Computed values

| formula | space group | case | theory | remark | Hf-177 isotropic HFCC [MHz] | ¹⁷⁷Hf dipolar HFC A_dip (A∥ = A_iso + 2A_dip) [MHz] |
|---|---|---|---|---|---|---|
| monoclinic HfO2 | P21/c | interstitial N, charge 0, spin 1/2, about C1 symmetry, nucleus: Hf with 7 O at 2.09 to 2.29 Å and 1 N at 2.19 Å, 2.19 Å from the atom with the most spin | r2SCAN on HSE06 geometries | the isotropic part lacks core polarization | -12.1 | 0.73 |